DFT results

1. H-covered Si(001)-2×1, with its top three layers of Ge, reaction H* + H* → H2(g) (recombinative desorption) at the two atoms of one dimer (Ge-H and Ge-H), 2.36 nm² supercell: HSE06-D3(BJ)//r2SCAN+rVV10 with a ωB97M-V cluster correction (remark: r2SCAN+rVV10 missed its lab check on barriers; a higher saddle may lie on the way; other bonds change too; the surface rearranged as it relaxed) forward reaction barrier, Ea,fwd 2.52 eV, reverse barrier height with respect to the products in their adsorbed state 1.13 eV
2. Si2H6 adsorbed on the Si-terminated (112) surface of tetragonal MoSi2: detailed balance with unit sticking on optB88-vdW//rev-vdW-DF2 (remark: the same calculation in rev-vdW-DF2 missed its lab check on binding energies) desorption rate constant at 200 °C, log10(k/s⁻¹) 10.7, desorption rate constant at 300 °C, log10(k/s⁻¹) 11.3, desorption rate constant at 400 °C, log10(k/s⁻¹) 11.8
3. the Si vacancy on Hf/Si-terminated CuAl2-type Hf2Si(211), ideal cut, lowest-energy termination: RPBE (remark: the same calculation in r2SCAN missed its lab check on pure metals' adatoms; this ideal face wouldn't be stable in equilibrium) hopping barrier along [-111] 2.15 eV, effective diffusion barrier along [-111], formation energy plus migration barrier, stoichiometric crystal at 300 °C 3.09 eV
4. phosphorus-doped oxide (PSG) with 1 P per 8 Si (Si32P4O74 cell), one CH4 molecule, at the transition state in the bottleneck of one simulation cell, centered 2.82 Å from the nearest atom of the unperturbed glass, shortest contact H···O 2.44 Å: r2SCAN+rVV10 (remark: the glass is a bond-switching model; bonds of the glass change; the gas only turns or shifts at the saddle; counted from a lower form of the glass; one of the path's saddles is unconfirmed, so the barrier may be too low) 13th highest harmonic vibrational wavenumber of the guest in the rigid glass 250 1/cm, 14th highest harmonic vibrational wavenumber of the guest in the rigid glass 200 1/cm
5. amorphous InGaZnO4 quenched at 3 K/ps, Ga atom (bonded to 4 O; 3.67 Å from the defect) at interstitial H (charge +1; as a hydroxyl; nearest metals In at 2.5 Å, In at 2.7 Å, In at 2.7 Å, Zn at 2.7 Å and Ga at 2.7 Å): DFT-r2SCAN (remark: not checked against measurements; a learned potential made the glass; without the cell's charged background, about 0.2 eV higher per unit of positive charge; with the core hole its sign may differ) initial-state chemical shift of the Ga 1s binding energy from its mean in the defect-free film 0.34 eV, initial-state gallium 1s core-electron binding energy minus that of the same atom without the defect 0.05 eV
6. clean TiN(100) surface, reaction MoCl5 → MoCl4* + Cl* at a full inhibitor layer of trichloro(propyl)silane (bound by Si(nPr)Cl3 → SiC3H7Cl2* + Cl*; 1.7 per nm²), less one molecule per cell,, 1.78 nm² supercell, gas pressure 10 Pa: transition-state theory on optB88-vdW//r2SCAN+rVV10 (remark: not checked against measurements; an unconfirmed saddle; its electronic state is in doubt; with estimated vibrations) Arrhenius Ea of the reaction from the adsorbed state at 400 °C 0.97 eV, log10 of the surface reaction rate constant relative to the adsorbed state, k in s⁻¹, T = 400 °C 6.0, lg(k_rev/s⁻¹), T = 400 °C 6.1, log10 of the forward rate per site in s⁻¹ at 400 °C, ignoring the reverse reaction 4.1
7. gaseous Ga(CF3)⁺, doublet, cation of: (trifluoromethyl)gallium: ωB97X-D3(BJ) Hirshfeld atomic charge of Ga 0.79 e, Hirshfeld charge of the trifluoromethyl group 0.21 e, Hirshfeld spin population on the Ga atom 0.24, Hirshfeld spin on the CF3 fragment 0.76
8. Nb3B3C (Cmcm), r2SCAN structure, axes c < a < b: DFT-HSE06 (ρ₀λ)_a, constant mean free path 12.4 ×10⁻¹⁶ Ω m², ρλ along the b axis at constant λ 39.3 ×10⁻¹⁶ Ω m², resistivity–mean free path product for transport along c, constant-λ approximation 13.6 ×10⁻¹⁶ Ω m², ρλ product (constant mean free path, from the direction-averaged conductivity) 16.7 ×10⁻¹⁶ Ω m²
9. cubic indium phosphide (F-43m, #216), V_P, spin-polarized, total moment 0 μB at charge state +1 and 1 μB at charge state 0: HISS (remark: one charge is never the lowest (negative U); such values missed their lab check) FWHM at 0 K of the luminescence from hole capture by a centre of charge 0 0.14 eV
10. W replacing Ga, plus added H, near the interface of an amorphous Al2O3 layer on amorphous InGa3Zn2O8, at a depth of 0.6 Å in amorphous InGa3Zn2O8 from interface 1: DFT-HSE06 (remark: one site in one model; the passivant doesn't stay bonded at the defect; this method missed its lab check) isotropic W-183 hyperfine coupling constant of the atom with the largest spin density, charge state +3 756.8 MHz
11. substitutional defect Pd_W in an unsupported 2H-WSe2 sheet one monolayer thick: r2SCAN+rVV10 (remark: a lower bound, as the guest's own compounds aren't counted; not checked against measurements) formation energy of the neutral defect under W-rich conditions, with μ_Pd referenced to fcc Pd 3.63 eV, formation energy of the neutral defect under Se-rich conditions, with μ_Pd referenced to fcc Pd 2.01 eV
12. amorphous indium zinc oxide with an atomic In:Zn ratio of 5:1, hydroxyl's O at interstitial H (charge +1): r2SCAN ΔSCF (remark: a learned potential made the glass; without the cell's charged background, about 0.2 eV higher per unit of positive charge) O 1s core-level shift (CLS) averaged over 8 sites and referenced to the mean O binding energy in the defect-free film 1.68 eV, O 1s core-level binding energy shift relative to the O average in the defect-free film (minimum over 8 sites) 1.20 eV, O 1s BE shift vs. the defect-free film's O mean (highest of 8 sites) 2.24 eV
13. Si(100)-(2×1), with one NH2 and one H on each dimer, and every NH2 on the same side of the row, etch step (*Si)2(*SiH)Si(NH2) + H2O(g) + H2O(g) → (*Si)(*SiH)Si(NH2)(OH) + *SiH + H2O(g) (H2O breaking the Si-Si back bond, with a second H2O as the proton's relay), 1.18 nm² cell: HSE06-D3(BJ)//r2SCAN+rVV10 (remark: its k-points omit Γ, so the gap may be too wide) calculated electronic gap of the starting thin slab model, counting surface states 1.96 eV, position of the slab's highest filled level prior to reaction, with the vacuum level set to zero -4.84 eV, vacuum-referenced lowest unoccupied eigenvalue of the slab prior to the step -2.87 eV, calculated energy gap Eg of the thin slab with its surface states at the transition state 1.67 eV, calculated Eg (thin slab with surface states, after the step, any gaseous product desorbed) 2.08 eV, slab HOMO energy vs. vacuum after reaction, with any gas-phase product removed -4.85 eV
14. ZnO (space group P63mc) with 1.39% Zr occupancy of the Zn sites (5.9×10²⁰ Zr atoms per cm³), neutral dopants in a periodic supercell, undoped r2SCAN lattice parameters, without SOC: TASK on r2SCAN geometries (remark: not checked against measurements) host-core-aligned shift of the valence band maximum (VBM) with doping -0.005 eV, VBM spectral weight 92 %, zirconium character of the valence band edge 0.0 %, ΔEC on doping (host-core aligned) -0.063 eV, Bloch spectral weight of the CB edge 98 %, Zr share of the CB edge 0.6 %
15. CH3CCHC(CH2)O on the Al/Co-terminated (110) surface of CoAl: optB88-vdW//rev-vdW-DF2 (remark: the same calculation in rev-vdW-DF2 missed its lab check) formation energy taking CH4(g), H2O(g) and H2(g) as reference states 4.35 eV
16. gas-phase dissociative ionization e⁻ + InMe2(NEtMe) → InMe2⁺ + NEtMe + 2 e⁻: ωB97M-V//ωB97X-D3(BJ) (remark: not checked against measurements) thermochemical onset at 0 K 8.48 eV
17. CH3O* → HCHO* + H* on Mo(321): harmonic transition-state theory on r2SCAN+rVV10//rev-vdW-DF2 (remark: the same calculation in rev-vdW-DF2 missed its lab check on barriers) log10 kf(200 °C) in s⁻¹ 6.4, log10 kf(300 °C) in s⁻¹ 7.4, log10 kf(400 °C) in s⁻¹ 8.2, base-10 logarithm of the per-site reverse rate constant in s⁻¹ at 300 °C and unit coverages 4.8
18. the product complex of the gas-phase abstraction RhF6 + H → RhF5 + HF, triplet: ωB97X-D3(BJ) S − S(separated reactants) at 298 K and 1 bar -67.9 J/(mol K), sum of Hirshfeld atomic charges Σq over the fragment from reactant 1 -0.26 e, net unpaired spin population on the atoms from the first reactant 2.00
19. the reaction CH3N(CH2)CH2CN(CH3)CH3* + O* → CH3N(CH)CH2CN(CH3)CH3* + OH* on Ni(111): rev-vdW-DF2 C-H bond length in the transition state (breaking bond) 1.50 Å, d(H–O) at the transition state for the incipient bond 1.25 Å, magnitude of the imaginary vibrational wavenumber at the saddle point, slab kept rigid 1604 1/cm, net charge on the adsorbate at the saddle point (Bader partitioning) -1.21 e, zero-point energy contribution to the forward activation barrier -0.20 eV
20. gold (Fm-3m, #225), Zr_Au at the ISF on the (111) plane: r2SCAN (VASP) (remark: not checked against measurements) E_seg at the site nearest the fault plane, negative for binding 0.039 eV, segregation energy at the lowest-energy site near the fault (negative = bound) 0.003 eV
21. bare RuAl(110), surface Al atom (bonded to 6 Ru and 3 Al, and to Cl of the adsorbate; level with the adsorbate-free surface's top heavy atom; one of 2 alike) beside reacted WCl5 (split into Cl3W (on Al and Ru) and 2 × Cl (on Al and Ru)), coverage 1.00 per nm²: r2SCAN on r2SCAN+rVV10 geometries (remark: other products may be lower) ground-state partial charge on Al from Bader analysis 1.87 e, Al Bader charge (core-hole state, incl. hole charge) 0.54 e
22. wurtzite GaN co-doped with Ca (12.5% of cation sites) and Hf (12.5% of cation sites), zero external stress, single Ga36Ca6Hf6N48 SQS cell, lowest-lying free (unconstrained) switching path found, 48-f.u. cell: DFT (LDA) (remark: not checked against measurements) barrier height for polarization switching 73.8 meV per formula unit
23. amorphous phase of In-Ga-Zn-O with 1:3:2 cation stoichiometry, O atom (bonded to 2 Ga and 1 Zn at 1.84 to 2.04 Å), defect-free, melt-quenched sample 1: r2SCAN with semicore states (remark: such values missed their lab check; a learned potential made the glass) ¹⁷O C_Q -5.29 MHz
24. removal of one neutral chlorine atom from TiCl4⁺ in vacuum to leave TiCl3⁺: ωB97M-V//ωB97X-D3(BJ) (remark: not checked against measurements) E_diss at 0 K 1.47 eV
25. corundum (alumina), C_Al-Zn_Al, charge +2, C1 symmetry, local vibrational mode: the 2nd highest of 3: RPBE at r2SCAN's lattice (remark: its lab check passed, but had no case like this) harmonic wavenumber 1340 1/cm
26. Al-site B paired with Al-site Sc at the (10-10) 180° domain boundary in AlN (wurtzite), m-plane IDB*, defect in the 0 charge state at (0.333, 0.667, 0) + (-0.667, -0.333, 0), nonpolar parent setting, areal density 1/(93 Å²): r2SCAN+rVV10 (remark: not checked against measurements) defect–wall interaction energy, with attraction counted as positive 0.191 eV, defect energy offset between the two domains, magnitude 0.000 eV
27. antipolar orthorhombic ZrO2 (Pbca) with 6.25 cat.% La, 6.25 cat.% Y and charge-compensating oxygen vacancies (3.12% of O sites), zero external stress, random alloy modelled by one Zr28La2Y2O62 SQS: r2SCAN+rVV10 effective coordination of La atoms 6.5, mean interatomic distance from La to its bonded neighbors 2.398 Å, effective coordination of Zr atoms 6.6, mean interatomic distance from Zr to its bonded neighbors 2.144 Å, effective coordination of Y atoms 6.6, mean interatomic distance from Y to its bonded neighbors 2.286 Å
28. amorphous SiO2, one NO molecule, at one cell's bottleneck, in a ring of 9 Si and 9 O atoms, centred 2.7 Å from the nearest atom of the undisturbed glass, closest contact N to O 2.57 Å: rev-vdW-DF2 on r2SCAN+rVV10 geometries (remark: not checked against measurements; a learned potential made the glass; the search can miss sites where the gas takes an electron or reacts) energy barrier for permeation from the gas phase to the highest saddle point on the most favourable path through the glass -0.01 eV, migration energy Em (deepest site to the peak of the lowest-barrier path across the glass) 0.25 eV
29. clean Ru(0001), ordered monolayer of the alkyne C8H6 (R-C≡CH → RCC* + ½ H2, R = phenyl), areal density 4.54 nm⁻², 2-molecule supercell: BEEF-vdW on rev-vdW-DF2 geometries (remark: this kind of calculation missed its lab check; such changes were mostly too negative) work function change upon coating -1.11 eV
30. gas-phase dissociative electron attachment e⁻ + BHMeCl → BHMe + Cl⁻: B2GP-PLYP-D3(BJ)//ωB97X-D3(BJ) (remark: not checked against measurements) thermochemical onset at 0 K 1.77 eV
31. (21-30)-plane 180° domain wall of wz-ZnO, stepped IDB* (a kink each 2½ cells), propagating through movement of those kinks, under -2% c-plane biaxial strain: HSE06 on r2SCAN+rVV10 geometries (remark: not checked against measurements) domain wall energy 182.5 mJ/m², domain-wall motion barrier per unit wall area 110.6 mJ/m²
32. H interstitial in amorphous In-Ga-Zn-O (In:Ga:Zn = 1:4:1), mean for O sites in In1Ga3 coordination: DFT-r2SCAN (remark: a learned potential made the glass; not checked against measurements) relative site energy versus the average O site (q = +1) 0.25 eV